First-principles data

According to transition-state theory on rev-vdW-DF2 with r2SCAN+rVV10's prefactor, a single Pd adatom on TiN(111) with 1 ML of O occupying the sites of the next N layer (remark: the same calculation in r2SCAN+rVV10 missed its lab check on barriers; an idealized termination; only a scale, as the barrier is under 3 kT) has a rate constant k_hop(400 °C) per path, easiest direction of 8.3e+10 s⁻¹. According to HSE06 ΔSCF on r2SCAN+rVV10 geometries, an O atom (in C5H5MgO3; bonded to 2 O) of the adsorbed product of the step O-Mg(C5H5)* + O3 → O-Mg(C5H5O3)* (earlier: MgCp2 binds at O-H and loses Cp as CpH) on α-cristobalite SiO2(101) with 4.9 Q³ silanols/nm² (adsorbed at an areal density of 0.61/nm²) (remark: not checked against measurements; the product may have lower forms; less sure, as electrons probably drifted into a level that the hole pulls down) has an O 1s CLS vs. O bonded to 2 O in gas-phase O3 of -7.88 eV.